PBEsol predicts that Si: the Si(001) surface with 1 B, 2 Cl and 3 Si added, structure d09734 has an energy from the start of 0.00 eV.